amorphous Si91H9 at 2.249 g/cm³ by r2SCAN+rVV10 (remark: a learned potential made the glass) -> Young's modulus 105 GPa, ⟨CN⟩ 4.00, average bond length 2.350 Å, ΔE_form 0.251 eV per atom, hydrostatic pressure P 0.84 GPa